Calculated properties

Sr8PtSi2O14 in C2, No. 5 | derived from a search for surface states (r2SCAN) (remark: may differ on a face or cut of like energy) | share of the crystal's semilocal gap that the face keeps: 97 %